intermetallic WMo10 in C2/m, monoclinic
functional: DFT (PBEsol)
remark: without LO-TO splitting
top optical phonon: 264 cm⁻¹

C4H9NO2S in P-1, triclinic
functional: GW (G0W0 from PBEsol)
calculated smallest direct gap: 7.625 eV

Ba4SiI4 in C2/m
functional: PET-MAD-S 1.6 (machine-learned potential)
remark: without LO-TO splitting
top optical phonon: 212 cm⁻¹

C20H10N2 in P-1, triclinic, at 4.5 GPa
functional: HSE06+D3(BJ)
calculated band gap: 1.2 eV